Relaxed structures from a DFT study of a Si vacancy near the interface of SiO2 on Si0.75Ge0.25(110) strained to Si

They can include metastable forms and reference structures, such as a clean host or a free molecule. Learned potentials proposed many of the starting structures, and made any amorphous part.

A periodic cell (Ge24H6O73Si127, charge -1, net moment 1 μB), relaxed in r2SCAN:
230
Lattice="10.8886 0 0 0 11.5491 0 -0.1192 0.8476 31.2664" pbc="T T T"
Si 1.478 0.36 0.637
Si 1.496 4.128 0.561
Si 7.951 6.115 0.648
Si 7.917 2.2 0.661
Si 2.854 6.07 0.685
Si 1.451 7.931 0.666
Si 2.711 9.918 0.727
Si 2.888 2.238 0.794
Si 8.059 9.973 0.817
Si 6.618 0.253 0.876
Si 6.665 4.173 0.865
Si 6.692 8.075 0.852
Si 10.875 0.35 2.522
Si 9.476 2.249 2.484
Si 0.007 4.161 2.474
Si 9.479 6.063 2.48
Ge -0.003 7.992 2.577
Si 9.526 9.969 2.628
Si 4.005 6.088 2.723
Si 3.964 9.952 2.721
Si 5.335 0.291 2.806
Si 4.029 2.223 2.812
Ge 5.385 4.168 2.843
Ge 5.372 8.037 2.802
Si 8.146 2.251 4.504
Si 1.264 4.208 4.514
Si 8.184 6.083 4.513
Si 1.203 0.332 4.572
Si 6.777 0.337 4.64
Si 2.647 6.095 4.615
Si 1.271 7.984 4.618
Ge 8.174 9.946 4.613
Ge 2.597 2.247 4.674
Si 6.83 4.178 4.704
Si 6.81 7.991 4.675
Ge 2.609 9.951 4.662
Si 10.799 0.311 6.543
Ge 9.419 2.268 6.549
Si 4.014 6.103 6.541
Si 9.474 6.123 6.489
Si 5.442 0.298 6.577
Ge 4.064 2.255 6.622
Ge 0 4.214 6.552
Si 5.423 4.22 6.597
Si 5.411 8 6.56
Si 10.855 8.009 6.571
Si 4.067 9.938 6.574
Si 9.504 9.926 6.593
Ge 8.081 6.097 8.446
Ge 1.33 0.314 8.473
Si 6.787 0.308 8.504
Si 8.023 2.295 8.538
Si 1.432 4.253 8.513
Si 1.385 7.962 8.457
Si 6.704 8.043 8.529
Si 2.702 9.901 8.498
Si 8.133 9.918 8.505
Si 2.677 2.276 8.555
Si 6.596 4.237 8.626
Ge 2.971 6.153 8.715
Si 9.482 2.217 10.39
Si 0.021 4.094 10.398
Ge 9.545 6.055 10.396
Si 5.297 7.891 10.404
Si 0.062 7.987 10.403
Si 4.036 9.858 10.441
Si 9.528 9.875 10.408
Ge 5.401 11.829 10.447
Si 10.83 11.818 10.431
Si 3.989 2.232 10.49
Ge 5.121 4.341 10.648
Ge 3.016 5.84 12.109
Si 8.109 2.194 12.301
Si 1.377 4.074 12.327
Si 1.485 7.847 12.285
Si 1.331 11.736 12.347
Si 2.657 2.11 12.405
Si 6.732 4.101 12.424
Ge 8.119 6.04 12.371
Si 6.675 7.947 12.355
Si 2.72 9.835 12.389
Ge 8.141 9.843 12.354
Si 6.786 11.813 12.389
Ge 9.527 2.202 14.221
Si 4.07 2.135 14.299
Si 0.041 4.128 14.264
Ge 4.113 6.008 14.307
Si 9.551 6.033 14.274
Si 0.08 7.889 14.251
Si 9.533 9.779 14.309
Ge 0.002 11.735 14.323
Si 5.432 11.785 14.313
Si 5.452 4.033 14.382
Si 5.433 7.979 14.368
Si 4.046 9.875 14.367
Si 1.469 4.063 16.14
Si 2.752 5.991 16.247
Ge 8.11 6.02 16.18
Si 8.131 9.841 16.219
Si 6.803 11.77 16.223
Si 2.786 2.127 16.252
Ge 8.236 2.15 16.261
Si 6.782 4.046 16.293
Ge 1.329 7.927 16.324
Si 1.354 11.81 16.314
Si 6.711 7.979 16.361
Si 2.722 9.887 16.355
Si 9.536 5.909 18.044
Si 0.206 4.161 18.059
Si 4.143 2.137 18.191
Si 9.686 2.291 18.174
Si 5.471 4.072 18.247
Si 4.056 5.952 18.191
Si 10.691 7.943 18.224
Si 9.432 9.936 18.15
Si -0.017 11.78 18.249
Si 5.488 11.754 18.177
Si 5.307 7.912 18.345
Si 4.018 9.944 18.359
O 8.608 5.475 19.349
H 3.24 2.098 19.383
O 8.641 2.721 19.384
O 1.065 4.308 19.482
O 8.539 10.077 19.542
O 6.447 11.706 19.523
O 6.396 4.072 19.627
O 3.127 5.961 19.557
O 0.873 11.557 19.621
O 6.111 7.654 19.791
O 3.157 10.261 19.751
Si 7.982 4.098 19.935
Si 1.927 5.318 20.415
Si 7.443 10.838 20.447
Si 0.305 7.907 20.502
Si 1.799 10.629 20.571
O 1.025 6.528 20.997
O 1.111 9.229 20.996
H 9.869 7.948 21.154
Si 6.121 8.176 21.313
O 6.67 9.698 21.302
O 8.312 4.105 21.495
O 8.1 11.877 21.502
O 2.512 4.501 21.672
O 1.98 11.451 21.947
O 4.64 8.21 21.992
O 6.992 7.201 22.297
O 3.111 2.095 22.592
O 4.966 3.979 22.575
Si 3.371 3.684 22.736
Si 8.75 4.595 22.947
Si 7.715 0.828 22.991
O 6.621 2.01 22.998
O 9.2 6.158 23.018
Si 2.096 0.97 23.152
O 9.993 3.723 23.472
Si 8.108 7.268 23.486
O 0.721 1.681 23.642
Si 6.1 3.411 23.598
Si 4.455 8.333 23.597
O 8.427 8.861 23.658
O 9.045 1.277 23.765
O 7.388 4.37 23.821
O 7.03 11.162 23.776
O 3.213 9.277 23.969
Si 10.224 2.287 24.186
O 4.122 6.864 24.214
O 5.828 8.922 24.242
O 2.949 4.056 24.267
Si 7.237 9.71 24.405
O 2.695 11.772 24.464
H 0.375 9.202 24.808
O 0.792 10.065 24.815
O 5.356 3.272 25.042
O 7.829 6.848 25.05
Si 2.391 10.259 24.962
Si 3.909 3.802 25.558
O 10.118 2.53 25.796
Si 3.617 6.704 25.751
O 2.013 6.969 25.861
O 7.599 9.927 25.966
O 10.294 7.17 26.116
O 9.082 4.891 26.341
O 4.014 5.238 26.311
Si 8.816 6.486 26.289
H 6.683 0.718 26.46
O 3.271 2.691 26.524
O 2.864 10.016 26.496
O 4.383 7.851 26.58
Si 0.806 7.055 26.934
Si 9.465 3.445 26.965
Si 6.775 10.905 26.982
O 5.31 10.29 27.169
Si 4.077 9.282 27.276
O 8.127 2.82 27.642
O 8.147 7.057 27.641
O 1.375 1.336 27.799
O 0.865 5.782 27.898
O 1.001 8.333 27.889
Si 2.654 2.305 27.955
O 10.484 3.596 28.217
O 7.479 10.91 28.436
O 9.864 12.063 28.557
O 2.182 3.662 28.709
O 9.679 9.462 28.717
Si 0.793 4.483 28.834
O 3.853 8.908 28.837
O 3.74 1.513 28.858
O 7.378 4.981 28.925
Si 7.449 3.383 29.007
Si 7.424 6.58 29.002
Si 0.539 12.156 28.972
O 5.923 2.874 29.087
O 5.916 7.176 29.076
Si 0.355 9.213 29.065
O 1.112 10.646 29.126
Si 8.928 10.848 29.101
Si 4.795 2.1 29.936
Si 4.761 8.018 29.852
O 8.299 2.949 30.329
O 8.305 7.015 30.303
O 0.661 1.367 30.398
O 0.547 4.884 30.379
O 0.478 8.545 30.526
O 3.771 7.014 30.65
O 8.842 10.944 30.704
O 5.512 0.942 30.801
O 3.984 3.088 30.925
O 5.51 9.037 30.853
H 3.538 10.786 30.853
H 5.573 5.065 31.012

A periodic cell (Ge24H6O73Si127, charge -1, net moment 1 μB), relaxed in r2SCAN:
230
Lattice="10.8886 0 0 0 11.5491 0 -0.1192 0.8476 31.2664" pbc="T T T"
Si 1.466 0.298 0.646
Si 7.904 2.132 0.65
Si 1.485 4.074 0.559
Si 2.836 6.016 0.705
Si 7.934 6.051 0.655
Si 1.433 7.875 0.674
Si 2.696 9.855 0.734
Si 2.874 2.177 0.79
Si 8.048 9.907 0.827
Si 6.599 0.184 0.858
Si 6.65 4.105 0.858
Si 6.68 8.009 0.872
Si 10.86 0.265 2.531
Si 9.462 2.165 2.474
Si 10.877 4.084 2.459
Si 9.463 5.99 2.486
Ge 10.875 7.915 2.594
Si 3.994 6.016 2.745
Si 3.951 9.87 2.725
Si 9.505 9.886 2.65
Si 5.315 0.209 2.792
Si 4.01 2.143 2.808
Ge 5.368 4.088 2.835
Ge 5.362 7.962 2.828
Si 8.119 2.146 4.48
Si 1.249 4.115 4.492
Si 8.166 6.005 4.518
Si 1.189 0.221 4.58
Si 6.748 0.241 4.63
Si 2.633 6.002 4.644
Si 1.264 7.901 4.642
Ge 8.148 9.856 4.635
Ge 2.576 2.15 4.67
Si 6.824 4.088 4.683
Si 6.784 7.901 4.715
Ge 2.612 9.86 4.673
Ge 9.411 2.115 6.498
Ge 10.808 4.092 6.472
Si 9.452 6.046 6.495
Si 5.44 0.204 6.585
Si 10.791 0.181 6.554
Ge 4.055 2.156 6.608
Si 5.44 4.101 6.583
Si 4.042 5.991 6.562
Si 5.396 7.914 6.627
Si 10.829 7.931 6.586
Si 4.054 9.85 6.6
Si 9.445 9.813 6.635
Si 1.286 4.047 8.423
Si 2.68 2.171 8.542
Si 8.089 2.155 8.502
Si 6.726 4.074 8.535
Ge 2.659 5.973 8.53
Ge 8.091 6.024 8.47
Si 1.311 7.94 8.512
Si 2.715 9.819 8.54
Ge 1.323 11.766 8.491
Si 6.79 11.752 8.511
Si 8.082 9.787 8.579
Si 6.614 7.89 8.651
Si 9.495 2.179 10.403
Si 0.014 4.072 10.381
Ge 9.557 6.046 10.419
Si 4.037 2.098 10.456
Ge 5.368 4.058 10.512
Si 0.077 7.975 10.519
Si 4.014 9.795 10.517
Si 9.526 9.845 10.457
Ge 5.422 11.721 10.461
Si 10.838 11.791 10.46
Si 5.22 7.8 10.649
Ge 3.646 5.799 10.795
Si 1.631 4.319 12.094
Si 8.152 2.212 12.329
Si 2.709 2.226 12.366
Si 6.771 4.099 12.438
Ge 8.134 6.057 12.394
Ge 8.15 9.873 12.404
Si 1.355 11.839 12.365
Si 6.805 11.84 12.413
Si 1.443 7.953 12.473
Si 6.705 7.974 12.487
Si 2.706 9.915 12.462
Si 0.229 4.318 14.123
Ge 3.903 6.206 14.066
Ge 9.661 2.353 14.171
Si 4.094 2.246 14.278
Si 5.356 4.225 14.307
Si 9.591 6.116 14.28
Si 0.03 8.033 14.344
Ge 0.034 11.836 14.345
Si 5.445 11.885 14.327
Si 5.404 8.022 14.449
Si 9.517 9.908 14.37
Si 4.081 9.965 14.405
Si 1.523 4.189 16.095
Si 2.805 2.229 16.231
Ge 8.286 2.318 16.195
Si 6.745 4.17 16.206
Si 2.82 6.107 16.204
Ge 8.123 6.105 16.177
Si 6.843 11.923 16.219
Si 8.121 9.97 16.259
Si 1.385 11.903 16.326
Ge 1.348 8.007 16.367
Si 6.736 8.078 16.391
Si 2.737 9.973 16.376
Si 0.234 4.256 18.008
Si 9.552 5.989 18.04
Si 9.716 2.39 18.142
Si 4.157 2.245 18.175
Si 5.487 4.175 18.197
Si 4.075 6.051 18.173
Si 10.691 8.025 18.238
Si 9.445 10.026 18.171
Si 5.516 11.872 18.174
Si 0.004 11.868 18.252
Si 5.333 7.999 18.357
Si 4.056 10.044 18.356
H 3.249 2.224 19.363
O 8.678 2.803 19.365
O 1.111 4.391 19.423
O 8.657 5.551 19.367
O 6.467 11.786 19.527
O 6.428 4.157 19.567
O 3.177 6.03 19.565
O 8.557 10.149 19.569
O 0.897 11.641 19.627
O 6.117 7.715 19.809
O 3.203 10.373 19.755
Si 8.004 4.172 19.916
Si 1.96 5.378 20.389
Si 0.328 7.966 20.506
Si 7.445 10.905 20.456
Si 1.828 10.7 20.562
O 1.054 6.581 20.982
O 1.162 9.284 20.963
H 9.919 8.018 21.212
Si 6.12 8.24 21.327
O 6.664 9.765 21.309
O 8.281 4.155 21.489
O 8.098 11.93 21.526
O 2.514 4.532 21.646
O 4.64 8.271 22.011
O 1.988 11.487 21.962
O 6.988 7.26 22.311
O 3.114 2.129 22.605
O 4.961 4.015 22.577
Si 3.363 3.722 22.724
Si 8.732 4.626 22.943
Si 7.707 0.861 23.015
O 6.606 2.035 23.022
O 9.186 6.189 23.029
Si 2.099 1.004 23.165
O 9.976 3.749 23.462
Si 8.101 7.302 23.501
O 0.719 1.714 23.642
Si 6.086 3.442 23.605
Si 4.452 8.37 23.615
O 8.426 8.892 23.694
O 9.037 1.306 23.79
O 7.377 4.397 23.828
O 7.03 11.192 23.804
O 3.206 9.305 23.999
Si 10.221 2.318 24.183
O 4.121 6.892 24.217
O 2.932 4.095 24.256
O 5.821 8.956 24.273
Si 7.232 9.741 24.434
O 2.687 11.805 24.485
H 0.382 9.227 24.785
O 0.786 10.094 24.849
O 5.333 3.3 25.046
Si 2.386 10.291 24.987
O 7.812 6.866 25.061
Si 3.879 3.821 25.551
Si 3.595 6.717 25.745
O 10.134 2.558 25.794
O 1.989 6.978 25.839
O 7.587 9.95 25.999
O 10.273 7.164 26.136
O 9.052 4.891 26.35
O 3.982 5.252 26.314
Si 8.791 6.487 26.298
H 6.641 0.721 26.529
O 3.234 2.701 26.507
O 2.86 10.043 26.525
O 4.352 7.855 26.594
Si 0.796 7.042 26.928
Si 9.454 3.448 26.963
Si 6.755 10.901 27.03
O 5.301 10.267 27.233
Si 4.053 9.277 27.308
O 8.122 2.798 27.632
O 8.116 7.043 27.654
O 1.359 1.31 27.801
Si 2.638 2.284 27.939
O 0.88 5.758 27.879
O 1.003 8.307 27.897
O 10.465 3.595 28.223
O 7.47 10.89 28.48
O 9.856 12.03 28.578
O 2.169 3.63 28.717
O 9.675 9.429 28.723
O 3.736 1.484 28.825
Si 0.79 4.468 28.826
O 7.364 4.946 28.93
O 3.826 8.873 28.864
Si 7.441 3.347 29.001
Si 7.402 6.545 29.01
Si 0.533 12.124 28.977
O 5.917 2.833 29.086
O 5.892 7.135 29.096
Si 0.35 9.181 29.072
O 1.106 10.614 29.137
Si 8.926 10.811 29.123
Si 4.784 2.05 29.92
Si 4.736 7.975 29.87
O 8.29 2.9 30.32
O 8.287 6.97 30.312
O 0.657 1.327 30.408
O 0.546 4.871 30.372
O 0.467 8.503 30.531
O 3.754 6.964 30.672
O 8.855 10.884 30.731
O 5.498 0.883 30.78
O 3.968 3.022 30.922
O 5.485 8.983 30.886
H 3.525 10.722 30.863
H 5.561 5 31.002

A periodic cell (Ge24H6O73Si127), relaxed in r2SCAN:
230
Lattice="10.8886 0 0 0 11.5491 0 -0.1192 0.8476 31.2664" pbc="T T T"
Si 1.504 0.383 0.627
Si 1.52 4.147 0.56
Si 7.973 6.139 0.638
Si 7.942 2.225 0.661
Si 2.874 6.091 0.697
Si 1.479 7.956 0.662
Si 2.739 9.944 0.718
Si 2.915 2.26 0.791
Si 6.715 8.101 0.832
Si 8.082 9.999 0.81
Si 6.644 0.279 0.882
Si 6.689 4.197 0.862
Si 0.015 0.381 2.515
Si 9.504 2.279 2.485
Si 0.034 4.19 2.479
Si 9.505 6.088 2.473
Ge 0.023 8.017 2.574
Si 9.559 9.998 2.616
Si 4.031 6.113 2.74
Si 3.994 9.984 2.715
Si 5.369 0.323 2.817
Si 4.052 2.248 2.814
Ge 5.41 4.191 2.843
Ge 5.396 8.064 2.781
Si 8.191 2.295 4.515
Si 1.292 4.238 4.528
Si 8.216 6.108 4.507
Si 1.218 0.361 4.568
Si 6.818 0.375 4.65
Si 2.667 6.126 4.635
Si 1.296 8.016 4.617
Si 6.852 8.027 4.635
Ge 2.629 9.985 4.65
Ge 8.211 9.98 4.599
Ge 2.618 2.273 4.674
Si 6.856 4.207 4.701
Si 10.81 0.345 6.537
Si 4.1 6.148 6.526
Si 9.494 6.149 6.497
Si 5.457 8.057 6.508
Si 5.463 0.33 6.573
Ge 4.079 2.282 6.621
Ge 9.462 2.32 6.572
Si 5.457 4.231 6.602
Ge 0.067 4.278 6.593
Si -0.017 8.035 6.564
Si 4.08 9.977 6.56
Si 9.518 9.955 6.593
Ge 8.087 6.101 8.443
Si 6.793 0.321 8.505
Ge 1.314 0.377 8.474
Si 8.04 2.301 8.544
Si 1.369 8.071 8.481
Si 6.713 8.05 8.482
Si 8.135 9.931 8.5
Si 2.701 9.99 8.48
Si 2.71 2.307 8.568
Si 6.611 4.233 8.636
Si 1.511 4.308 8.604
Ge 3.021 6.332 8.677
Si 5.145 7.82 10.225
Si 9.485 2.22 10.4
Si 0.02 4.105 10.428
Ge 9.537 6.059 10.397
Si 0.043 7.999 10.423
Si 4.004 9.863 10.425
Si 9.505 9.878 10.409
Si 10.82 11.818 10.437
Si 3.99 2.194 10.512
Ge 5.412 11.805 10.451
Ge 5.147 4.281 10.67
Ge 2.95 5.801 12.154
Si 8.107 2.154 12.31
Si 1.459 7.833 12.301
Si 6.556 7.848 12.272
Ge 8.057 9.768 12.311
Si 2.639 2.081 12.418
Si 1.343 4.035 12.368
Si 6.732 4.054 12.446
Ge 8.089 6.01 12.359
Si 2.703 9.815 12.387
Si 1.308 11.711 12.352
Si 6.77 11.779 12.399
Ge 9.501 2.163 14.239
Si 4.046 2.103 14.31
Si 0 4.096 14.292
Ge 4.086 5.97 14.318
Si 9.513 6.007 14.274
Si 0.047 7.858 14.259
Si 5.395 7.944 14.34
Si 9.466 9.723 14.285
Ge -0.048 11.683 14.312
Si 5.411 11.756 14.319
Si 5.43 3.998 14.392
Si 4.021 9.848 14.365
Si 1.437 4.032 16.158
Ge 8.081 5.992 16.183
Si 8.097 9.806 16.215
Si 6.776 11.739 16.229
Si 2.747 2.09 16.252
Ge 8.207 2.119 16.273
Si 6.755 4.018 16.306
Si 2.717 5.959 16.253
Ge 1.297 7.899 16.33
Si 6.676 7.945 16.344
Si 1.314 11.767 16.304
Si 2.696 9.855 16.353
Si 9.509 5.884 18.049
Si 0.178 4.134 18.081
Si 9.402 9.905 18.148
Si 4.106 2.105 18.194
Si 9.658 2.264 18.186
Si 4.029 5.926 18.197
Si 10.665 7.917 18.236
Si -0.047 11.749 18.249
Si 5.461 11.728 18.183
Si 5.437 4.041 18.259
Si 5.28 7.887 18.346
Si 3.993 9.918 18.361
O 8.563 5.45 19.336
H 3.202 2.063 19.385
O 8.608 2.695 19.387
O 1.033 4.284 19.502
O 3.083 5.946 19.546
O 8.507 10.057 19.532
O 6.426 11.693 19.521
O 6.363 4.038 19.635
O 0.852 11.525 19.61
O 3.133 10.235 19.748
O 6.096 7.641 19.782
Si 7.951 4.073 19.941
Si 1.9 5.298 20.429
Si 7.423 10.825 20.448
Si 0.283 7.89 20.518
Si 1.779 10.61 20.575
O 0.998 6.508 21.007
O 1.091 9.212 21.003
H 9.842 7.938 21.157
Si 6.108 8.16 21.311
O 6.648 9.685 21.297
O 8.303 4.095 21.493
O 8.091 11.863 21.494
O 2.507 4.491 21.676
O 1.966 11.446 21.938
O 4.627 8.189 21.985
O 6.987 7.189 22.289
O 3.111 2.085 22.584
O 4.965 3.972 22.573
Si 3.371 3.673 22.74
Si 8.748 4.589 22.944
Si 7.715 0.823 22.985
O 6.625 2.008 22.985
O 9.197 6.154 23.005
Si 2.094 0.962 23.148
O 9.993 3.719 23.464
Si 8.106 7.263 23.478
O 0.722 1.677 23.639
Si 6.103 3.406 23.593
Si 4.447 8.323 23.591
O 8.418 8.858 23.644
O 9.048 1.272 23.754
O 7.388 4.368 23.82
O 7.027 11.159 23.77
O 3.201 9.264 23.959
Si 10.225 2.282 24.18
O 4.125 6.855 24.216
O 5.819 8.92 24.229
O 2.953 4.041 24.271
Si 7.23 9.706 24.396
O 2.695 11.76 24.455
H 0.366 9.2 24.828
O 0.789 10.061 24.825
O 5.364 3.263 25.039
O 7.84 6.847 25.045
Si 2.389 10.249 24.958
Si 3.92 3.797 25.559
O 10.122 2.528 25.79
Si 3.629 6.699 25.755
O 2.027 6.968 25.873
O 7.593 9.919 25.959
O 10.308 7.178 26.116
O 9.1 4.897 26.34
O 4.026 5.233 26.311
Si 8.83 6.491 26.282
H 6.682 12.264 26.449
O 3.292 2.69 26.534
O 2.876 10.009 26.49
O 4.401 7.846 26.581
Si 0.816 7.064 26.939
Si 9.482 3.45 26.96
Si 6.779 10.903 26.976
O 5.317 10.288 27.189
Si 4.086 9.276 27.274
O 8.145 2.827 27.645
O 8.16 7.064 27.635
O 1.395 1.345 27.804
O 0.87 5.799 27.916
O 1.012 8.345 27.891
Si 2.671 2.315 27.963
O 10.502 3.6 28.213
O 7.496 10.92 28.425
O 9.882 12.075 28.551
O 2.197 3.674 28.718
O 9.693 9.473 28.728
Si 0.805 4.491 28.837
O 3.854 8.897 28.836
O 3.754 1.529 28.878
O 7.404 4.992 28.939
Si 7.474 3.394 29.009
Si 7.445 6.591 28.998
Si 0.554 12.168 28.971
O 5.949 2.884 29.095
O 5.935 7.181 29.083
Si 0.37 9.225 29.067
O 1.126 10.658 29.138
Si 8.942 10.863 29.092
Si 4.783 8.031 29.849
Si 4.816 2.118 29.943
O 8.324 2.964 30.335
O 8.328 7.034 30.298
O 0.673 1.382 30.399
O 0.562 4.888 30.388
O 0.5 8.559 30.532
O 3.813 7.034 30.685
O 8.855 10.973 30.697
O 5.529 0.964 30.82
O 5.54 9.067 30.832
H 3.568 10.805 30.848
O 4.016 3.116 30.935
H 5.591 5.087 31.016

A periodic cell (Ge24H6O73Si127), relaxed in r2SCAN:
230
Lattice="10.8886 0 0 0 11.5491 0 -0.1192 0.8476 31.2664" pbc="T T T"
Si 1.48 0.286 0.643
Si 7.918 2.117 0.64
Si 1.496 4.062 0.555
Si 2.846 6.003 0.699
Si 7.947 6.04 0.651
Si 1.447 7.864 0.672
Si 2.709 9.843 0.728
Si 2.886 2.164 0.786
Si 6.666 4.091 0.849
Si 8.059 9.893 0.825
Si 6.612 0.172 0.85
Si 6.692 7.996 0.868
Si 10.877 0.246 2.53
Si 9.479 2.145 2.465
Si 0.004 4.065 2.459
Si 9.481 5.973 2.483
Ge 0.003 7.899 2.597
Si 9.521 9.868 2.649
Si 4.011 5.998 2.736
Si 3.967 9.853 2.719
Si 5.331 0.19 2.788
Si 4.029 2.125 2.802
Ge 5.385 4.07 2.824
Ge 5.377 7.945 2.825
Si 8.136 2.122 4.469
Si 1.271 4.091 4.488
Si 8.183 5.985 4.513
Si 1.21 0.199 4.577
Si 6.767 0.216 4.625
Si 2.652 5.98 4.633
Si 1.285 7.879 4.645
Ge 8.168 9.833 4.634
Ge 2.6 2.125 4.667
Si 6.845 4.066 4.667
Si 6.802 7.881 4.708
Ge 2.632 9.839 4.669
Ge 9.43 2.087 6.483
Ge 10.821 4.065 6.46
Si 4.073 5.964 6.539
Si 9.473 6.024 6.488
Si 10.81 11.704 6.547
Ge 4.084 2.124 6.605
Si 5.465 4.071 6.566
Si 5.418 7.892 6.621
Si 10.852 7.905 6.593
Si 4.072 9.825 6.598
Si 9.468 9.786 6.635
Si 5.473 11.717 6.59
Si 1.295 4.015 8.411
Si 2.696 2.144 8.529
Si 8.113 2.12 8.487
Si 6.761 4.045 8.508
Ge 2.668 5.941 8.484
Ge 8.12 6.002 8.466
Si 1.336 7.915 8.527
Si 2.73 9.799 8.539
Ge 1.335 11.743 8.488
Si 6.828 11.709 8.522
Si 6.642 7.866 8.642
Si 8.138 9.738 8.599
Si 4.047 2.075 10.444
Si 9.496 2.152 10.4
Si 0.02 4.037 10.369
Ge 9.581 6.02 10.426
Ge 5.395 4.022 10.468
Si 4.023 9.78 10.516
Si 9.591 9.787 10.495
Ge 5.439 11.699 10.455
Si -0.04 11.762 10.459
Si 5.236 7.787 10.628
Si 0.179 7.889 10.586
Ge 3.69 5.768 10.706
Si 1.621 4.281 12.085
Si 2.709 2.194 12.349
Si 8.143 2.216 12.323
Si 6.759 4.116 12.411
Ge 8.143 6.06 12.392
Ge 8.162 9.869 12.4
Si 1.339 11.82 12.37
Si 6.808 11.841 12.409
Si 6.709 7.976 12.469
Si 2.733 9.915 12.478
Si 1.571 7.891 12.613
Si 0.216 4.314 14.118
Ge 3.814 6.351 14.123
Ge 9.638 2.364 14.169
Si 5.275 4.275 14.224
Si 4.064 2.27 14.268
Si 9.585 6.118 14.286
Si 5.457 11.934 14.329
Si 0.035 8.029 14.388
Si 5.405 8.103 14.425
Si 9.516 9.914 14.367
Si 4.08 10.036 14.422
Ge 0.021 11.847 14.351
Si 1.491 4.199 16.099
Si 2.789 2.25 16.23
Ge 8.238 2.367 16.175
Si 6.671 4.235 16.157
Si 2.744 6.144 16.247
Ge 8.102 6.127 16.173
Si 8.107 9.984 16.247
Si 6.838 11.951 16.22
Si 1.367 11.925 16.331
Ge 1.306 8.051 16.429
Si 6.711 8.095 16.39
Si 2.724 10.001 16.387
Si 0.206 4.275 18.017
Si 9.521 6.006 18.047
Si 9.672 2.421 18.137
Si 4.141 2.265 18.169
Si 5.451 4.204 18.18
Si 4.05 6.084 18.184
Si 9.412 10.042 18.177
Si -0.029 11.887 18.249
Si 5.51 11.899 18.178
Si 10.645 8.044 18.277
Si 5.311 8.03 18.368
Si 4.042 10.079 18.365
H 3.233 2.241 19.356
O 8.647 2.824 19.367
O 1.088 4.41 19.423
O 8.633 5.57 19.373
O 6.405 4.184 19.533
O 6.45 11.823 19.533
O 3.139 6.06 19.559
O 8.519 10.173 19.562
O 0.862 11.658 19.62
O 3.183 10.418 19.747
O 6.1 7.734 19.807
Si 7.972 4.193 19.921
Si 1.937 5.393 20.401
Si 0.304 7.984 20.542
Si 7.42 10.93 20.466
Si 1.805 10.728 20.561
O 1.159 9.3 20.948
O 1.027 6.592 20.994
H 9.908 8.052 21.265
Si 6.104 8.255 21.333
O 6.63 9.787 21.301
O 8.229 4.178 21.492
O 8.087 11.944 21.531
O 2.511 4.543 21.64
O 4.625 8.276 22.011
O 1.966 11.511 21.955
O 6.985 7.278 22.302
O 3.107 2.141 22.6
O 4.954 4.026 22.576
Si 3.357 3.733 22.727
Si 8.709 4.637 22.946
Si 7.698 0.871 23.027
O 6.604 2.05 23.022
O 9.173 6.197 23.021
Si 2.091 1.019 23.168
O 9.953 3.748 23.439
Si 8.095 7.316 23.5
O 0.712 1.732 23.636
Si 6.076 3.452 23.611
Si 4.441 8.377 23.619
O 8.415 8.908 23.688
O 9.033 1.305 23.799
O 7.362 4.411 23.841
O 7.014 11.201 23.805
O 3.197 9.313 24.002
Si 10.213 2.327 24.178
O 4.114 6.897 24.217
O 2.922 4.104 24.256
O 5.814 8.961 24.268
Si 7.222 9.75 24.436
O 2.679 11.812 24.479
H 0.358 9.251 24.891
O 0.779 10.112 24.854
O 5.319 3.299 25.046
Si 2.379 10.301 24.993
O 7.815 6.881 25.06
Si 3.869 3.825 25.553
Si 3.594 6.72 25.747
O 10.138 2.574 25.786
O 1.988 6.978 25.842
O 7.581 9.958 25.999
O 10.276 7.173 26.141
O 9.054 4.9 26.345
O 3.981 5.255 26.315
Si 8.794 6.496 26.297
H 6.641 0.727 26.545
O 3.222 2.705 26.507
O 2.86 10.049 26.528
O 4.351 7.861 26.593
Si 0.799 7.042 26.934
Si 9.457 3.457 26.958
Si 6.753 10.905 27.039
O 5.3 10.271 27.242
Si 4.053 9.28 27.31
O 8.127 2.799 27.623
O 8.117 7.046 27.654
O 1.361 1.307 27.807
Si 2.638 2.283 27.942
O 0.883 5.761 27.889
O 1.013 8.309 27.9
O 10.466 3.598 28.221
O 7.473 10.882 28.487
O 9.858 12.024 28.581
O 2.17 3.627 28.725
O 9.681 9.422 28.724
O 3.741 1.484 28.822
Si 0.791 4.466 28.828
O 7.377 4.942 28.936
O 3.829 8.869 28.867
Si 7.451 3.342 28.995
Si 7.409 6.541 29.009
Si 0.535 12.119 28.982
O 5.928 2.827 29.086
O 5.899 7.128 29.097
Si 0.356 9.177 29.076
O 1.11 10.611 29.15
Si 8.932 10.803 29.123
Si 4.794 2.042 29.915
Si 4.742 7.968 29.867
O 8.302 2.888 30.313
O 8.297 6.967 30.311
O 0.659 1.321 30.414
O 0.547 4.862 30.378
O 0.472 8.495 30.536
O 3.762 6.952 30.669
O 8.868 10.871 30.734
O 5.506 0.874 30.777
O 3.982 3.013 30.924
O 5.49 8.97 30.891
H 3.544 10.709 30.863
H 5.573 4.989 30.998
